Within PBE0-D3(BJ)//ωB97X-D3(BJ), the gas-phase ion-pair dissociation e⁻ + SbH<sub>2</sub>F → SbHF⁺ + H⁻ + e⁻ (remark: not checked against measurements) is found to have a thermochemical threshold energy at 0 K of 10.80 eV.
Within LAK with a full core hole on r²SCAN geometries, an O atom (of a hydroxyl; neighbours Zn at 2.04 Å (which has 4 O), In at 2.13 Å (5 O), Zn at 2.36 Å (5 O); H at 0.971 Å; 0.97 Å from the defect) at interstitial H (charge +1; as a hydroxyl; nearest metals Zn at 2.4 Å, Zn at 2.5 Å, In at 2.6 Å, Zn at 2.7 Å and Zn at 3.0 Å) in amorphous In-Ga-Zn oxide (In:Ga:Zn = 1:3:2) (1 eV broadening, energy scale calibrated to ZnO's measured peak) (remark: not checked against measurements; a learned potential made the glass) is found to have a peak cross-section of the O K-edge absorption (1st of 2 peaks) of 1.47 Mb and a peak cross-section of the O K-edge absorption (2nd of 2 peaks) of 0.44 Mb.
Within rev-vdW-DF2//r²SCAN+rVV10, the reaction [C4H7O2]* + Ru(tmm)(CO)3 → [C4H7O2]Ru(tmm)(CO)2* + CO (Ru(tmm)(CO)3 = tricarbonyl(trimethylenemethane)ruthenium) at a full inhibitor layer of butanoic acid (bound by nPrCOOH + NH2* → C4H7O2* + NH3; 4.3 per nm²), less one molecule per cell, on amorphous Si<sub>3</sub>N<sub>4</sub> surface with 4.3 NH<sub>2</sub> nm⁻² and 4.3 NH nm⁻² (1.16 nm² cell) (remark: not checked against measurements; an unconfirmed saddle; its edge-sharing tetrahedra may be unusually reactive; one patch of a glass that a learned potential made; the slab has a lower form) is found to have a transition-state energy (relative to the separated reactants) of 1.67 eV and an activation barrier (from the adsorbed state) of 2.21 eV.
antipolar orthorhombic (Pbca) ZrO2 with Y on 6.25% of the cation sites and compensating vacancies on 1.56% of the O sites, with the dopants filling adjacent cation planes in turn, normal to the polar phase's b axis (stress-free, Zr30Y2O63 cell) was studied in HSE06 on r²SCAN+rVV10 geometries (remark: not checked against measurements), where its highest filled level relative to the polar Pca21 phase's (aligned at the anions) equals -0.13 eV and its lowest empty level relative to the polar Pca21 phase's (aligned at the anions) equals 0.03 eV.
Within DFT-LDA, Nd-substituted polar orthorhombic HfO<sub>2</sub> with Nd on 6.25% of cation sites and 1.56% of the O sites vacant to compensate it ((001) film at -2% biaxial strain, one quasi-random Hf30Nd2O63 cell, single domain, axis 1 the long one and 3 along the polarization as counted from fluorite) (remark: not checked against measurements) is found to have an elastic constant C11 of 446 GPa, an elastic constant C22 of 389 GPa, an elastic constant C33 of 413 GPa, an elastic constant C23 of 150 GPa, an elastic constant C13 of 153 GPa and an elastic constant C12 of 200 GPa.
the reaction Ru(acac)(CO)2* → Ru(acac)(CO)* + CO* on Ru(10-11) (acac: acetylacetonate) was studied in r²SCAN+rVV10//rev-vdW-DF2 (remark: the same calculation in rev-vdW-DF2 missed its lab check; only an estimate, as no saddle converged), where its activation barrier from the adsorbed reactant equals 0.05 eV.
An O atom (bonded to 3 In and 1 Ga; 2.59 Å from the defect) at interstitial H (charge -1; as a hydroxyl; nearest metals Ga at 2.3 Å, In at 2.5 Å, In at 2.7 Å, In at 2.7 Å and In at 2.9 Å) in amorphous indium gallium oxide with an atomic In:Ga ratio of 1:1 was studied in LAK on r²SCAN geometries (remark: such values missed their lab check; a learned potential made the glass; metals trap two of the electrons, and in HSE06 such forms are almost never as stable as charge +1), where its quadrupole coupling C_Q of ¹⁷O equals 4.41 MHz.
a 4-atom molybdenum cluster adsorbed on the α-cristobalite SiO<sub>2</sub>(101) surface bearing 2.4 trimethylsiloxy and 2.4 OH groups per nm² (lowest form found, unreacted with the surface) was studied in DFT (PBEsol) (remark: the same calculation in r2SCAN+rVV10 missed its lab check; an atom lies within the surface; may include a change of the surface itself; rests on an intact structure that is metastable against reacting with the surface; the program warned about an electronic state), where its energy to detach one atom as an isolated adatom equals 5.05 eV.
Within ωB97X-D3(BJ), gaseous InMe2(NEt2)⁻ (doublet, anion of: (diethylamido)dimethylindium) is found to have a zero-point energy of 5.637 eV.
HfCl<sub>3</sub> on Si-terminated HfSi(210) (b < c < a setting) was studied in RPBE//rev-vdW-DF2 (remark: the same calculation in rev-vdW-DF2 missed its lab check), where its adsorption energy (negative if bound) equals -2.64 eV and its formation energy (against Hf(s), HCl(g) and H2(g)) equals -5.40 eV.
Within ωB97M-V/SMD//B3LYP-D4, the sixth intermediate in the aqueous cleavage of the Si-N bond of Si(NH2)2F-NHSiH3 (a cluster model of silicon nitride) by F⁻ (6 further explicit waters, etchant at 1 mol/L, associative path; at this point: adduct) is found to have a Si-N Wiberg bond order (bond to the leaving group) of 0.60, an intrinsic atomic orbital charge on the central Si of 1.80 e, an intrinsic atomic orbital charge on the leaving N of -1.17 e and a Si-O Wiberg bond order (new bond) of 0.73.
diffusion of the Al self-interstitial along the (211) twin boundary in θ-CuAl2 was studied in DFT (PBEsol) (remark: not checked against measurements; the defect's lowest form includes an antisite, and might come apart; may depend on the cell's width), where its migration barrier (along [01-1]) equals 1.14 eV, its migration barrier (in the plane, perpendicular to [01-1]) equals 1.14 eV, its migration barrier in the easiest direction minus the bulk's equals 0.26 eV and its migration barrier in the easiest direction minus the bulk's, plus the segregation energy equals -0.44 eV.
An In atom (with a share of the trapped electrons; neighbours O at 2.12, 2.13, 2.22, 2.28 and 2.52 Å; nearest metal Zn at 2.67 Å; 1.97 Å from the defect) at an O vacancy (charge 0; the missing O was bonded to 2 In and 2 Zn; nearest metals In at 2.0 Å, Zn at 2.0 Å, Zn at 2.1 Å, In at 2.4 Å and Zn at 3.4 Å) in amorphous indium zinc oxide with an atomic In:Zn ratio of 1:2 was studied in HSE06 ΔSCF on r²SCAN geometries (remark: not checked against measurements; a learned potential made the glass; it may ionize in a larger cell), where its core-level In 3d binding-energy shift (relative to its element's mean in the defect-free film) equals -0.77 eV.
Si–Si backbond rupture by HF<sub>2</sub>⁻ in an aqueous medium at a Si(100) site modeled as Si(OH)<sub>2</sub>-Si on an edge of a Si10 cage with H termination (3 further explicit waters, etchant at 1 mol/L, associative path) was studied in ωB97M-V/C-PCM//B3LYP-D4 (remark: this method missed its lab check), where its Gibbs energy barrier at 25 °C (largest rise from the reactants or any minimum reached first) equals 51.2 kJ/mol and its log10 of the Eyring rate per bond in s⁻¹ (25 °C, 1 mol/L of etchant) equals 3.8.
Within harmonic transition-state theory on RPBE//rev-vdW-DF2, the reaction NH2* → NH* + H* on Al-terminated γ-TiAl(110) is found to have a log10 of the forward rate constant in s⁻¹ (200 °C) of 2.9, a log10 of the forward rate constant in s⁻¹ (300 °C) of 4.7, a log10 of the forward rate constant in s⁻¹ (400 °C) of 5.9 and a log10 of the backward rate constant in s⁻¹ (300 °C, per site at unit coverages) of 0.8.
Mo<sub>5</sub>Si<sub>3</sub> (I4/mcm) (stoichiometric crystal) was studied in PBEsol + transition-state theory with r²SCAN vibrations (remark: the same calculation in r2SCAN missed its lab check on diffusion in compounds; a lower path may exist), where its Arrhenius activation energy at 300 °C of the net-transport (not tracer) diffusivity of whole formula units (in the basal plane) equals 5.71 eV, its log10 of the net-transport (not tracer) diffusivity of whole formula units in cm²/s at 100 °C (in the basal plane) equals -76.3, its log10 of the net-transport (not tracer) diffusivity of whole formula units in cm²/s at 300 °C (in the basal plane) equals -49.3 and its log10 of the net-transport (not tracer) diffusivity of whole formula units in cm²/s at 400 °C (in the basal plane) equals -41.8.
Within PBE0-D3(BJ)//ωB97X-D3(BJ), the gas-phase dissociative ionization e⁻ + BCl(NMe2)2 → B(NMe2)2⁺ + Cl + 2 e⁻ (remark: not checked against measurements) is found to have a thermochemical threshold energy at 0 K of 10.15 eV.
Within HSE06 ΔSCF, an O atom (bonded to 2 Al at 1.70 to 1.81 Å with an angle of 156°; 4.7 Å from the defect's centre; 3.7 Å into the amorphous Al2O3 from the interface) at an O vacancy (charge 0; 5.2 Å into the amorphous Al2O3 from the interface) in a stack of amorphous Al<sub>2</sub>O<sub>3</sub> on an amorphous InGa<sub>3</sub>Zn<sub>2</sub>O<sub>8</sub> substrate (remark: atoms' shifts narrowly missed their lab check; one small model of the interface) is found to have a core-level O 1s binding-energy shift (relative to the same atom without the defect) of -0.02 eV.
The band of the rock of NH2 bonded to Si (mixed with the bend of OH bonded to Si; the lower in wavenumber of 2 such; one mode per cell) on amorphous Si<sub>2</sub>N<sub>2</sub>O slab bearing 1.7 NH<sub>2</sub>, 3.4 OH and 3.4 NH per square nanometer of surface (1.2 nm² cell) was studied in r²SCAN+rVV10 (remark: such values missed their lab check in r2SCAN+rVV10; one small patch, and a learned potential made the glass), where its harmonic wavenumber equals 855 cm-1.
Within optB88-vdW//r²SCAN+rVV10, the reaction AlMe2(OiPr) → AlC4H10O* + CH3* (AlMe2(OiPr) = isopropoxodimethylaluminium) at a full inhibitor layer of butanethiol (bound by BuSH → C4H9* + S* + ½ H2; 2.7 per nm²) on pristine W(110) (1.48 nm² cell) (remark: not checked against measurements; the inhibitors move aside, over an unknown barrier) is found to have a reaction energy (from the separated reactants to the adsorbed products) of -1.55 eV.
polar orthorhombic (Pca21) ZrO<sub>2</sub> with Te on 6.25% of the cation sites (stress-free, one quasi-random Zr30Te2O64 cell, lowest unconstrained path found for polarization reversal in 32 formula units) was studied in r²SCAN+rVV10, where its volume per cation site (at the transition state) equals 34.04 Å³ and its calculated band gap (at the transition state) equals 3.57 eV.
Within HSE06 (relaxed in HSE06), nitrogen substituting for oxygen in amorphous InGaZnO<sub>4</sub> (at an O site originally bonded to Ga at 1.90 Å, Zn at 2.13 Å, In at 2.18 Å, In at 2.25 Å) (remark: a learned potential made the glass; not checked against measurements, and a related check on crystals missed; the RPA puts such levels lower in energy; one site in one model) is found to have a transition level below conduction band (+1/-1) of 1.00 eV.
Within r2SCAN meta-GGA, a free-standing 1.8 nm thick (111) film of RhAl (Pm-3m) (21 atomic layers, both faces Al-terminated) (remark: this method missed its lab check on elements' work functions) is found to have a work function of 4.69 eV.
distorted cubic TaN(100), bare, with adsorbed Br<sub>2</sub> (coverage 0.65 per nm², reacted: split into 2 × Br (on Ta), 1 Br-Br bond opened) was studied in vdW-DF2 (remark: the thin slab distorts; the surface is metastable, as it has a lower form), where its shortest bond from adsorbate Br to surface Ta equals 2.60 Å.
Within r²SCAN+rVV10, 4H-SiC(0001), with one H on each top Si atom, after adsorbing 6.1 H per nm² (0.98 nm² cell) (remark: a rebuilt layer, which a real surface needn't reach; from a provisional projection; on the hexagonally stacked one of this polytype's two terraces) is found to have a mean H-C ICOHP (added H bonded to 1 C) of -8.63 eV and a mean H-C bond order ICOBI (added H bonded to 1 C) of 0.91.
Within PBEsol + transition-state theory with r²SCAN vibrations, ScAl (Pm-3m) (0.2 at.% excess Al) (remark: the same calculation in r2SCAN missed its lab check on diffusion in compounds; a lower path may exist) is found to have a Arrhenius activation energy at 300 °C of the net-transport (not tracer) diffusivity of Sc of 1.86 eV, a log10 of the net-transport (not tracer) diffusivity of Sc in cm²/s at 100 °C of -28.5, a log10 of the net-transport (not tracer) diffusivity of Sc in cm²/s at 300 °C of -19.8 and a log10 of the net-transport (not tracer) diffusivity of Sc in cm²/s at 400 °C of -17.4.
Within HSE06 on r²SCAN geometries, In-doped Ge (Fd-3m, 3.12 at.% substitutional In, 1.4×10²¹ cm⁻³) (periodic array of neutral dopants, at the undoped r2SCAN lattice, no spin-orbit coupling, conduction band edge taken at L) (remark: not checked against measurements) is found to have a number of free holes per dopant of 1.
Diethyl sulfide adsorbed on pristine Cu(111) (0.88 nm² cell, gas at 10 Pa) was studied in transition-state theory on rev-vdW-DF2//r²SCAN+rVV10 (remark: this method missed its lab check on desorption), where its log10 of the equilibrium fractional coverage by the intact molecule, ignoring reactions (250 °C) equals -3.9.
interstitial H in amorphous Ga-Zn oxide (Ga:Zn = 2:1) (168-atom sample no. 2) was studied in HSE06 (relaxed in HSE06) (remark: a learned potential made the glass; the activation energy is too high, to judge by measurements), where its long-range migration barrier from the deepest site (charge +1) equals 1.19 eV.
the gas-phase reaction Ir(Me-amd)(CO)2 → Ir(Me-amd)(CO) + CO (Me-amd: N,N'-dimethylacetamidinate) was studied in r²SCAN-D4//PBE0-D3(BJ) (remark: not checked against measurements), where its reaction enthalpy at 298 K equals 302.3 kJ/mol.
MoOCl4 adsorbed on a full inhibitor layer of acetic acid (bound by AcOH → C2H3O2* + ½ H2; 5.6 per nm²) on pristine (100) surface of TiN (1.78 nm² cell) was studied in transition-state theory on r²SCAN+rVV10 (remark: not checked against measurements; each molecule is taken to wait as the bound ion; the adsorbed precursor is ionized, so this holds only at about one per cell; with estimated vibrations), where its Arrhenius activation energy of molecular desorption (400 °C) equals 2.10 eV, its log10 of the prefactor of molecular desorption in s⁻¹ (400 °C) equals 16.6, its log10 of the rate constant of molecular desorption in s⁻¹ (250 °C) equals -3.7, its log10 of the rate constant of molecular desorption in s⁻¹ (400 °C) equals 0.9 and its log10 of the rate constant of molecular desorption in s⁻¹ (550 °C) equals 3.7.
Within B2GP-PLYP-D3(BJ)//ωB97X-D3(BJ), gas-phase negative ion formation via e⁻ + SbH<sub>2</sub>F → SbHF + H⁻ (remark: not checked against measurements) is found to have a thermochemical threshold energy at 0 K of 2.14 eV.